DFT results

Tl2ZrBr6 (001) (space group C2/m), film 12.2 angstroms in thickness; LAK; ionization potential 7.0 eV
CdZn2S2Te (space group P3m1), (11-20) surface, 4.1 Å film; HISS; ionization potential 6.7 eV
MgHg3ZnTe5 (space group R3m), (11-20) surface, 9.1 Å film; MS-B86bl; ionization potential 5.1 eV
Ti2HgBr4 (010) (space group C2/m), film 8.6 angstroms in thickness; HISS; ionization potential 4.8 eV
Pt3PdSe8 (space group R-3m), sheet, 1 layer; optB86b-vdW; ionization potential 5.7 eV
YHOSe (100) (space group P2_1/m), film 20.6 angstroms in thickness; HSE06; ionization potential 5.7 eV
LiCaGaF6 (11-20) (space group P312), film 10.2 angstroms in thickness; HSE06; ionization potential 10.0 eV
SrNiF6 (space group R-3m), (11-20) surface, 10.7 Å film; HISS; ionization potential 11.8 eV
Ga2SiS (110) (space group I-42d), film 11.7 angstroms in thickness; PBEsol+D3(BJ); ionization potential 5.1 eV
Ag2WSe4 (space group I-42m), two-dimensional structure, 1-layer slab; HSE06; ionization potential 5.6 eV
BaMgS2 (100) (space group Pnma), film 7.1 angstroms in thickness; r2SCAN; ionization potential 5.2 eV
MgZn2O3 (010) (space group Cc), film 9.6 angstroms in thickness; r2SCAN; ionization potential 5.7 eV